Calculated properties

Q: What does r²SCAN give for the recoil ejection of F from the surface of surface obtained by adding 5.1 HF units per nm² to clean Si(100) with p(2×2) dimer buckling (F recoil perpendicular to and away from the surface, outermost site, 1 F–Si surface bond, cell area 1.18 nm², 0 K) (remark: this method missed its lab check on differences between elements' cohesive energies)?
A: The frozen-atom removal energy (to take neutral F far away with every atom frozen) is 6.22 eV.